Task: estimate the HSE06+D3 result for C$_{24}$H$_{20}$Si (P$\bar{4}$2$_{1}$c, no. 114) (biaxial ε$_{∥}$ = +1%, (110) plane).
Answer: strain normal to the (110) plane -1.835 %